Relaxed structures from a DFT study of a neutral N atom on Si's site in clean Si(001)-2×1, with its top layer of P

They can include metastable forms and reference structures, such as a clean host or a free molecule. Learned potentials proposed many of the starting structures, and made any amorphous part.

A slab (H32NP16Si207, net moment 1 μB), relaxed in r2SCAN+rVV10 with the first 64 atoms held:
256
Lattice="15.3748 0 0 0 15.3748 0 0 0 32.5" pbc="T T F"
H 1.133 1.922 6
H 2.711 1.922 6
H 4.977 1.922 6
H 6.554 1.922 6
H 8.82 1.922 6
H 10.398 1.922 6
H 12.664 1.922 6
H 14.242 1.922 6
H 1.133 5.766 6
H 2.711 5.766 6
H 4.977 5.766 6
H 6.554 5.766 6
H 8.82 5.766 6
H 10.398 5.766 6
H 12.664 5.766 6
H 14.242 5.766 6
H 1.133 9.609 6
H 2.711 9.609 6
H 4.977 9.609 6
H 6.554 9.609 6
H 8.82 9.609 6
H 10.398 9.609 6
H 12.664 9.609 6
H 14.242 9.609 6
H 1.133 13.453 6
H 2.711 13.453 6
H 4.977 13.453 6
H 6.554 13.453 6
H 8.82 13.453 6
H 10.398 13.453 6
H 12.664 13.453 6
H 14.242 13.453 6
Si 0 1.922 6.968
Si 3.844 1.922 6.968
Si 7.687 1.922 6.968
Si 11.531 1.922 6.968
Si 0 5.766 6.968
Si 3.844 5.766 6.968
Si 7.687 5.766 6.968
Si 11.531 5.766 6.968
Si 0 9.609 6.968
Si 3.844 9.609 6.968
Si 7.687 9.609 6.968
Si 11.531 9.609 6.968
Si 0 13.453 6.968
Si 3.844 13.453 6.968
Si 7.687 13.453 6.968
Si 11.531 13.453 6.968
Si 0 0 8.327
Si 3.844 0 8.327
Si 7.687 0 8.327
Si 11.531 0 8.327
Si 0 3.844 8.327
Si 3.844 3.844 8.327
Si 7.687 3.844 8.327
Si 11.531 3.844 8.327
Si 0 7.687 8.327
Si 3.844 7.687 8.327
Si 7.687 7.687 8.327
Si 11.531 7.687 8.327
Si 0 11.531 8.327
Si 3.844 11.531 8.327
Si 7.687 11.531 8.327
Si 11.531 11.531 8.327
Si 1.926 0.009 9.685
Si 5.764 0.002 9.688
Si 9.61 0.003 9.677
Si 13.45 0.006 9.693
Si 1.924 3.846 9.68
Si 5.766 3.845 9.687
Si 9.609 3.845 9.676
Si 13.451 3.845 9.689
Si 1.924 7.686 9.68
Si 5.766 7.686 9.687
Si 9.609 7.686 9.676
Si 13.451 7.686 9.689
Si 1.926 11.522 9.685
Si 5.764 11.529 9.688
Si 9.61 11.529 9.677
Si 13.45 11.525 9.693
Si 1.936 1.936 11.048
Si 9.608 1.925 11.03
Si 1.927 5.766 11.035
Si 5.768 5.766 11.049
Si 9.606 5.766 11.029
Si 1.936 9.595 11.048
Si 9.608 9.606 11.03
Si 1.921 13.453 11.025
Si 5.764 13.453 11.044
Si 9.608 13.453 11.024
Si 13.45 13.453 11.046
Si 5.765 1.925 11.05
Si 13.442 1.931 11.061
Si 13.448 5.766 11.052
Si 5.765 9.606 11.05
Si 13.442 9.6 11.061
Si 0.011 1.927 12.396
Si 3.854 1.949 12.428
Si 7.697 1.923 12.394
Si 11.502 1.941 12.417
Si 0.011 5.766 12.391
Si 3.841 5.766 12.405
Si 7.699 5.766 12.398
Si 11.512 5.765 12.401
Si 0.011 9.604 12.396
Si 3.854 9.582 12.428
Si 7.697 9.608 12.394
Si 11.502 9.59 12.417
Si 0.009 13.453 12.39
Si 3.83 13.453 12.389
Si 7.698 13.453 12.387
Si 11.516 13.453 12.391
Si 0.014 0.001 13.745
Si 3.825 0.002 13.746
Si 7.703 -0.001 13.743
Si 11.507 0.002 13.748
Si 0.014 11.53 13.745
Si 3.825 11.529 13.746
Si 7.703 11.533 13.742
Si 11.507 11.529 13.748
Si 0.017 3.849 13.752
Si 7.705 3.842 13.754
Si 3.87 3.883 13.807
Si 11.483 3.872 13.789
Si 3.87 7.648 13.807
Si 0.017 7.682 13.752
Si 7.705 7.689 13.754
Si 11.482 7.659 13.789
Si 1.918 0.002 15.136
Si 9.602 0.001 15.139
Si 13.448 0.001 15.062
Si 13.446 3.85 15.068
Si 1.927 3.85 15.142
Si 1.927 7.681 15.142
Si 13.446 7.681 15.068
Si 1.918 11.53 15.136
Si 5.764 11.533 15.059
Si 9.602 11.531 15.139
Si 13.448 11.53 15.062
Si 5.764 15.373 15.059
Si 5.83 3.903 15.154
Si 9.56 3.887 15.2
Si 5.83 7.628 15.154
Si 9.559 7.645 15.2
Si 5.767 1.922 16.393
Si 13.446 1.924 16.402
Si 13.406 5.765 16.409
Si 5.767 9.608 16.393
Si 13.446 9.607 16.402
Si 5.761 13.453 16.398
Si 13.447 13.453 16.4
Si 1.918 1.924 16.506
Si 9.597 1.927 16.505
Si 1.954 5.766 16.509
Si 1.918 9.607 16.506
Si 9.597 9.605 16.505
Si 1.916 13.453 16.504
Si 9.601 13.453 16.508
Si 6.031 5.765 16.63
Si 9.376 5.766 16.66
Si 3.898 1.928 17.801
Si 11.577 1.93 17.807
Si 15.314 1.924 17.806
Si 7.622 2.021 17.796
Si 3.978 5.765 17.808
N 7.609 5.766 17.81
Si 11.495 5.766 17.803
Si 15.311 5.766 17.802
Si 7.623 9.51 17.796
Si 3.898 9.603 17.801
Si 11.577 9.601 17.807
Si 15.314 9.607 17.806
Si 3.892 13.453 17.803
Si 7.622 13.453 17.805
Si 11.581 13.453 17.807
Si 15.314 13.453 17.807
Si 7.6 4.117 18.952
Si 7.6 7.415 18.952
Si 7.598 0.049 19.142
Si 7.598 11.483 19.142
Si 3.917 0.004 19.154
Si 11.605 0.005 19.158
Si 15.29 0.001 19.161
Si 15.286 3.848 19.158
Si 3.912 3.852 19.155
Si 11.602 3.855 19.162
Si 3.912 7.679 19.156
Si 11.602 7.676 19.162
Si 15.286 7.683 19.158
Si 3.917 11.527 19.154
Si 11.605 11.527 19.158
Si 15.29 11.53 19.161
Si 9.594 0.011 20.333
Si 1.911 3.849 20.349
Si 9.551 3.906 20.26
Si 9.551 7.624 20.26
Si 1.911 7.682 20.349
Si 9.594 11.52 20.333
Si 1.917 0.002 20.351
Si 1.917 11.528 20.351
Si 5.807 3.907 20.578
Si 5.807 7.624 20.578
Si 5.764 0.01 20.655
Si 13.447 0.003 20.672
Si 13.447 3.851 20.672
Si 13.447 7.68 20.672
Si 5.764 11.521 20.656
Si 13.447 11.529 20.672
Si 1.91 1.927 21.629
Si 9.552 1.968 21.56
Si 1.91 5.766 21.635
Si 9.608 5.765 21.622
Si 1.91 9.604 21.629
Si 9.552 9.563 21.56
Si 1.919 13.453 21.631
Si 9.587 13.453 21.604
Si 5.782 1.966 22.018
Si 5.782 9.565 22.018
Si 13.445 1.928 22.083
Si 5.754 5.766 22.064
Si 13.45 5.766 22.097
Si 13.445 9.603 22.083
Si 5.762 13.453 22.065
Si 13.451 13.453 22.086
Si 11.273 1.955 23.135
Si 11.273 9.575 23.135
Si 0.216 1.928 23.204
Si 3.638 1.948 23.161
Si 7.89 1.937 23.166
Si 0.217 5.766 23.21
Si 3.62 5.766 23.188
Si 7.894 5.766 23.176
Si 11.301 5.766 23.193
Si 0.216 9.603 23.204
Si 3.638 9.582 23.161
Si 7.891 9.594 23.166
Si 0.223 13.453 23.202
Si 3.629 13.453 23.186
Si 7.893 13.453 23.174
Si 11.293 13.453 23.163
P 3.093 0.014 24.446
P 8.442 0.013 24.433
P 10.736 0.026 24.406
P 3.094 11.516 24.446
P 8.442 11.518 24.432
P 10.736 11.505 24.406
P 0.794 0.004 24.465
P 0.78 3.845 24.478
P 3.08 3.846 24.461
P 8.441 3.848 24.451
P 10.739 3.844 24.454
P 0.78 7.686 24.478
P 3.08 7.685 24.461
P 8.441 7.683 24.451
P 10.739 7.687 24.454
P 0.794 11.527 24.465

A slab (H32NP16Si207, net moment 1 μB), relaxed in r2SCAN+rVV10 with the first 64 atoms held:
256
Lattice="15.3748 0 0 0 15.3748 0 0 0 32.5" pbc="T T F"
H 1.133 1.922 6
H 2.711 1.922 6
H 4.977 1.922 6
H 6.554 1.922 6
H 8.82 1.922 6
H 10.398 1.922 6
H 12.664 1.922 6
H 14.242 1.922 6
H 1.133 5.766 6
H 2.711 5.766 6
H 4.977 5.766 6
H 6.554 5.766 6
H 8.82 5.766 6
H 10.398 5.766 6
H 12.664 5.766 6
H 14.242 5.766 6
H 1.133 9.609 6
H 2.711 9.609 6
H 4.977 9.609 6
H 6.554 9.609 6
H 8.82 9.609 6
H 10.398 9.609 6
H 12.664 9.609 6
H 14.242 9.609 6
H 1.133 13.453 6
H 2.711 13.453 6
H 4.977 13.453 6
H 6.554 13.453 6
H 8.82 13.453 6
H 10.398 13.453 6
H 12.664 13.453 6
H 14.242 13.453 6
Si 0 1.922 6.968
Si 3.844 1.922 6.968
Si 7.687 1.922 6.968
Si 11.531 1.922 6.968
Si 0 5.766 6.968
Si 3.844 5.766 6.968
Si 7.687 5.766 6.968
Si 11.531 5.766 6.968
Si 0 9.609 6.968
Si 3.844 9.609 6.968
Si 7.687 9.609 6.968
Si 11.531 9.609 6.968
Si 0 13.453 6.968
Si 3.844 13.453 6.968
Si 7.687 13.453 6.968
Si 11.531 13.453 6.968
Si 0 0 8.327
Si 3.844 0 8.327
Si 7.687 0 8.327
Si 11.531 0 8.327
Si 0 3.844 8.327
Si 3.844 3.844 8.327
Si 7.687 3.844 8.327
Si 11.531 3.844 8.327
Si 0 7.687 8.327
Si 3.844 7.687 8.327
Si 7.687 7.687 8.327
Si 11.531 7.687 8.327
Si 0 11.531 8.327
Si 3.844 11.531 8.327
Si 7.687 11.531 8.327
Si 11.531 11.531 8.327
Si 1.923 0.006 9.681
Si 13.452 0.003 9.69
Si 5.765 3.846 9.686
Si 9.61 3.846 9.676
Si 13.451 3.849 9.691
Si 1.924 3.851 9.681
Si 1.923 7.69 9.681
Si 5.766 7.688 9.687
Si 9.609 7.688 9.677
Si 13.452 7.689 9.69
Si 1.926 11.519 9.688
Si 5.764 11.528 9.687
Si 9.611 11.528 9.677
Si 13.449 11.52 9.697
Si 5.763 15.373 9.684
Si 9.611 15.373 9.674
Si 1.926 1.933 11.039
Si 5.761 1.92 11.04
Si 9.613 1.921 11.021
Si 1.927 5.774 11.038
Si 5.767 5.768 11.049
Si 9.607 5.767 11.029
Si 9.609 9.607 11.033
Si 1.919 13.452 11.024
Si 5.763 13.451 11.044
Si 9.609 13.451 11.024
Si 13.453 13.451 11.045
Si 13.453 1.929 11.053
Si 13.449 5.773 11.056
Si 1.939 9.594 11.059
Si 5.764 9.607 11.052
Si 13.437 9.596 11.074
Si 0.012 1.939 12.403
Si 3.842 1.936 12.406
Si 7.697 1.91 12.373
Si 11.515 1.928 12.398
Si 0.012 5.778 12.398
Si 3.842 5.774 12.408
Si 7.699 5.764 12.396
Si 11.511 5.772 12.405
Si 0.011 9.609 12.406
Si 3.861 9.578 12.443
Si 7.697 9.614 12.392
Si 11.493 9.581 12.436
Si 7.698 13.45 12.387
Si 11.52 13.448 12.389
Si 0.01 13.459 12.393
Si 3.828 13.45 12.388
Si 0.016 0.011 13.748
Si 3.821 0.001 13.741
Si 7.704 3.823 13.726
Si 7.705 7.695 13.747
Si 7.702 11.534 13.749
Si 7.704 15.371 13.739
Si 11.516 15.373 13.74
Si 0.02 3.866 13.763
Si 3.845 3.866 13.771
Si 11.509 3.856 13.757
Si 3.889 7.646 13.834
Si 0.017 7.69 13.767
Si 11.46 7.651 13.823
Si 0.014 11.539 13.753
Si 3.826 11.533 13.752
Si 11.505 11.531 13.755
Si 1.92 0.016 15.139
Si 13.451 0.016 15.065
Si 9.588 3.833 15.134
Si 1.934 3.87 15.149
Si 5.799 3.859 15.086
Si 13.446 3.869 15.075
Si 13.439 7.696 15.081
Si 1.92 11.545 15.145
Si 5.763 11.531 15.068
Si 9.601 11.525 15.147
Si 13.447 11.545 15.07
Si 5.76 15.365 15.051
Si 9.612 15.36 15.125
Si 5.865 7.617 15.186
Si 9.517 7.626 15.241
Si 1.935 7.699 15.155
Si 5.764 1.914 16.38
Si 13.449 1.942 16.405
Si 13.381 5.786 16.426
Si 5.772 9.615 16.417
Si 13.442 9.627 16.413
Si 5.761 13.459 16.405
Si 13.448 13.471 16.407
Si 1.923 1.943 16.508
Si 9.608 1.907 16.485
Si 1.992 5.79 16.526
Si 1.922 9.628 16.521
Si 9.585 9.611 16.53
Si 1.918 13.472 16.512
Si 9.603 13.455 16.512
Si 6.113 5.667 16.573
Si 9.291 5.651 16.617
N 7.684 5.343 17.476
Si 3.905 1.953 17.801
Si 7.63 1.975 17.775
Si 11.577 1.951 17.805
Si 15.319 1.952 17.81
Si 4.054 5.797 17.82
Si 11.435 5.779 17.81
Si 15.317 5.797 17.808
Si 3.901 9.638 17.822
Si 11.572 9.633 17.818
Si 15.313 9.637 17.817
Si 7.617 9.687 17.835
Si 3.895 13.481 17.814
Si 7.624 13.515 17.811
Si 11.58 13.478 17.814
Si 15.315 13.48 17.815
Si 7.649 4.093 18.821
Si 3.919 0.037 19.162
Si 11.604 0.033 19.163
Si 15.292 0.032 19.166
Si 7.6 0.071 19.157
Si 3.922 3.884 19.154
Si 11.612 3.877 19.166
Si 15.296 3.881 19.161
Si 3.936 7.721 19.181
Si 11.578 7.708 19.165
Si 15.287 7.717 19.172
Si 3.92 11.566 19.176
Si 7.596 11.609 19.186
Si 11.602 11.561 19.174
Si 15.29 11.562 19.175
Si 7.564 7.859 19.262
Si 9.55 3.969 20.234
Si 9.597 0.061 20.347
Si 1.918 0.041 20.359
Si 1.922 3.894 20.35
Si 1.919 7.728 20.357
Si 9.59 7.747 20.367
Si 1.917 11.57 20.368
Si 9.601 11.588 20.366
Si 5.843 3.99 20.529
Si 13.447 0.044 20.676
Si 5.763 0.066 20.667
Si 13.456 3.891 20.673
Si 13.434 7.72 20.673
Si 5.737 7.788 20.731
Si 5.755 11.595 20.697
Si 13.445 11.572 20.686
Si 1.91 1.973 21.629
Si 9.545 2.035 21.551
Si 1.914 5.811 21.642
Si 9.592 5.82 21.623
Si 1.918 13.497 21.646
Si 9.597 13.517 21.639
Si 1.923 9.65 21.652
Si 9.587 9.671 21.655
Si 5.796 2.048 21.993
Si 13.445 1.974 22.086
Si 5.763 5.826 22.07
Si 13.446 5.808 22.098
Si 13.439 9.647 22.096
Si 5.743 9.696 22.147
Si 5.755 13.525 22.1
Si 13.447 13.504 22.097
Si 3.647 2.013 23.149
Si 11.269 2.021 23.129
Si 0.217 1.98 23.206
Si 7.892 2.002 23.164
Si 0.215 5.812 23.21
Si 3.624 5.816 23.196
Si 7.894 5.825 23.193
Si 11.294 5.817 23.191
Si 0.209 9.653 23.207
Si 3.604 9.677 23.243
Si 7.896 9.677 23.231
Si 11.3 9.668 23.214
Si 0.215 13.508 23.21
Si 3.617 13.512 23.214
Si 7.897 13.518 23.204
Si 11.301 13.523 23.198
P 3.097 0.083 24.449
P 8.443 0.09 24.444
P 10.738 0.109 24.416
P 0.797 0.062 24.471
P 0.779 3.894 24.481
P 3.079 3.897 24.462
P 8.443 3.903 24.458
P 10.74 3.901 24.459
P 0.768 7.732 24.484
P 3.066 7.732 24.488
P 8.45 7.738 24.481
P 10.748 7.735 24.474
P 0.747 11.583 24.482
P 3.042 11.597 24.504
P 8.457 11.605 24.493
P 10.755 11.604 24.484

A slab (H32NP16Si207, net moment 1 μB), relaxed in r2SCAN+rVV10 with the first 64 atoms held:
256
Lattice="15.3748 0 0 0 15.3748 0 0 0 32.5" pbc="T T F"
H 1.133 1.922 6
H 2.711 1.922 6
H 4.977 1.922 6
H 6.554 1.922 6
H 8.82 1.922 6
H 10.398 1.922 6
H 12.664 1.922 6
H 14.242 1.922 6
H 1.133 5.766 6
H 2.711 5.766 6
H 4.977 5.766 6
H 6.554 5.766 6
H 8.82 5.766 6
H 10.398 5.766 6
H 12.664 5.766 6
H 14.242 5.766 6
H 1.133 9.609 6
H 2.711 9.609 6
H 4.977 9.609 6
H 6.554 9.609 6
H 8.82 9.609 6
H 10.398 9.609 6
H 12.664 9.609 6
H 14.242 9.609 6
H 1.133 13.453 6
H 2.711 13.453 6
H 4.977 13.453 6
H 6.554 13.453 6
H 8.82 13.453 6
H 10.398 13.453 6
H 12.664 13.453 6
H 14.242 13.453 6
Si 0 1.922 6.968
Si 3.844 1.922 6.968
Si 7.687 1.922 6.968
Si 11.531 1.922 6.968
Si 0 5.766 6.968
Si 3.844 5.766 6.968
Si 7.687 5.766 6.968
Si 11.531 5.766 6.968
Si 0 9.609 6.968
Si 3.844 9.609 6.968
Si 7.687 9.609 6.968
Si 11.531 9.609 6.968
Si 0 13.453 6.968
Si 3.844 13.453 6.968
Si 7.687 13.453 6.968
Si 11.531 13.453 6.968
Si 0 0 8.327
Si 3.844 0 8.327
Si 7.687 0 8.327
Si 11.531 0 8.327
Si 0 3.844 8.327
Si 3.844 3.844 8.327
Si 7.687 3.844 8.327
Si 11.531 3.844 8.327
Si 0 7.687 8.327
Si 3.844 7.687 8.327
Si 7.687 7.687 8.327
Si 11.531 7.687 8.327
Si 0 11.531 8.327
Si 3.844 11.531 8.327
Si 7.687 11.531 8.327
Si 11.531 11.531 8.327
Si 1.922 0 9.673
Si 5.769 0 9.685
Si 9.607 0 9.674
Si 13.453 0 9.683
Si 1.923 3.843 9.671
Si 13.453 3.843 9.681
Si 5.785 3.875 9.71
Si 9.589 3.877 9.702
Si 1.922 7.687 9.669
Si 5.764 7.688 9.684
Si 9.611 7.687 9.674
Si 13.453 7.687 9.68
Si 1.923 11.531 9.671
Si 5.785 11.501 9.71
Si 9.59 11.498 9.702
Si 13.453 11.532 9.681
Si 1.925 1.922 11.02
Si 5.771 1.932 11.037
Si 9.607 1.932 11.017
Si 13.452 1.923 11.04
Si 1.924 5.767 11.017
Si 13.452 5.766 11.035
Si 1.924 9.608 11.017
Si 13.452 9.608 11.035
Si 5.771 13.443 11.037
Si 9.607 13.442 11.017
Si 1.925 13.452 11.02
Si 13.452 13.452 11.04
Si 5.811 5.816 11.1
Si 9.559 5.819 11.086
Si 5.811 9.56 11.1
Si 9.56 9.555 11.086
Si 0.013 1.922 12.381
Si 3.837 1.925 12.38
Si 11.517 1.925 12.381
Si 7.701 1.969 12.38
Si 0.012 5.766 12.377
Si 3.837 5.772 12.373
Si 11.516 5.771 12.373
Si 0.012 9.609 12.377
Si 3.838 9.603 12.373
Si 11.516 9.603 12.373
Si 3.837 13.45 12.38
Si 7.701 13.406 12.38
Si 11.517 13.45 12.381
Si 0.013 13.452 12.381
Si 7.693 6.023 12.56
Si 7.693 9.353 12.558
Si 0.02 0 13.733
Si 3.83 0 13.731
Si 7.708 0 13.72
Si 11.512 0 13.731
Si 0.019 3.845 13.732
Si 3.835 3.85 13.73
Si 11.507 3.85 13.731
Si 7.706 3.938 13.729
Si 0.021 7.687 13.728
Si 3.932 7.687 13.722
N 7.691 7.686 13.712
Si 11.425 7.687 13.72
Si 7.706 11.437 13.729
Si 0.019 11.529 13.732
Si 3.835 11.525 13.73
Si 11.507 11.525 13.73
Si 6.041 7.687 14.84
Si 9.353 7.686 14.915
Si 5.774 0 15.041
Si 13.453 0 15.047
Si 5.777 3.845 15.046
Si 13.45 3.846 15.043
Si 13.411 7.687 15.031
Si 5.777 11.529 15.047
Si 13.45 11.529 15.043
Si 1.926 0 15.121
Si 9.605 0 15.117
Si 1.928 3.846 15.118
Si 9.599 3.846 15.12
Si 1.974 7.687 15.102
Si 1.928 11.529 15.118
Si 9.599 11.528 15.12
Si 5.833 5.819 16.298
Si 5.833 9.555 16.297
Si 5.775 1.92 16.381
Si 13.453 1.924 16.383
Si 9.55 5.819 16.402
Si 13.447 5.773 16.373
Si 9.55 9.555 16.402
Si 13.447 9.601 16.373
Si 5.775 13.454 16.381
Si 13.453 13.451 16.383
Si 1.927 1.924 16.488
Si 9.605 1.922 16.487
Si 1.935 5.774 16.476
Si 1.934 9.6 16.476
Si 1.927 13.451 16.488
Si 9.605 13.453 16.486
Si 3.944 5.802 17.727
Si 11.546 5.8 17.731
Si 3.944 9.572 17.727
Si 11.546 9.574 17.73
Si 3.908 1.923 17.785
Si 7.635 1.92 17.794
Si 11.583 1.924 17.785
Si 15.322 1.924 17.787
Si 7.634 5.765 17.78
Si 15.323 5.774 17.775
Si 7.634 9.609 17.779
Si 15.323 9.601 17.775
Si 11.583 13.45 17.785
Si 3.908 13.451 17.785
Si 7.635 13.454 17.794
Si 15.323 13.451 17.787
Si 3.931 0 19.142
Si 11.609 0 19.141
Si 15.299 0 19.141
Si 7.611 3.847 19.141
Si 3.952 3.87 19.104
Si 11.59 3.869 19.107
Si 15.301 3.852 19.133
Si 3.939 7.687 19.128
Si 7.61 7.687 19.138
Si 11.601 7.687 19.127
Si 15.3 7.687 19.139
Si 3.952 11.504 19.104
Si 7.611 11.527 19.141
Si 11.59 11.505 19.106
Si 15.301 11.522 19.133
Si 7.611 0 19.151
Si 1.928 0 20.33
Si 9.613 0 20.342
Si 9.611 3.849 20.334
Si 1.943 3.86 20.305
Si 1.934 7.687 20.322
Si 9.609 7.687 20.335
Si 1.943 11.513 20.305
Si 9.611 11.525 20.334
Si 13.453 0 20.649
Si 13.442 3.859 20.627
Si 13.449 7.687 20.641
Si 13.442 11.515 20.627
Si 5.768 0 20.661
Si 5.769 3.85 20.651
Si 5.772 7.687 20.655
Si 5.769 11.524 20.651
Si 1.938 1.935 21.595
Si 9.614 1.926 21.618
Si 1.933 5.768 21.608
Si 9.611 5.767 21.621
Si 1.933 9.606 21.609
Si 9.611 9.607 21.621
Si 1.938 13.439 21.595
Si 9.614 13.448 21.618
Si 5.769 1.927 22.072
Si 13.449 1.933 22.051
Si 5.77 5.767 22.076
Si 13.451 5.768 22.062
Si 5.77 9.607 22.076
Si 13.451 9.607 22.062
Si 5.769 13.447 22.071
Si 13.449 13.441 22.051
Si 0.224 1.935 23.152
Si 3.625 1.927 23.177
Si 7.913 1.925 23.184
Si 11.316 1.926 23.182
Si 0.223 5.767 23.168
Si 3.626 5.766 23.183
Si 7.912 5.767 23.19
Si 11.314 5.766 23.185
Si 0.223 9.607 23.168
Si 3.626 9.607 23.183
Si 7.912 9.607 23.19
Si 11.314 9.608 23.185
Si 0.224 13.44 23.152
Si 3.625 13.447 23.177
Si 7.912 13.449 23.184
Si 11.316 13.448 23.182
P 0.765 -0.001 24.416
P 3.062 0 24.439
P 0.771 3.845 24.442
P 0.769 7.687 24.445
P 0.771 11.529 24.443
P 8.466 0 24.453
P 10.765 0 24.452
P 3.069 3.845 24.453
P 8.467 3.844 24.461
P 10.765 3.845 24.459
P 3.068 7.687 24.456
P 8.465 7.687 24.464
P 10.764 7.687 24.461
P 3.068 11.529 24.453
P 8.467 11.53 24.461
P 10.765 11.529 24.459
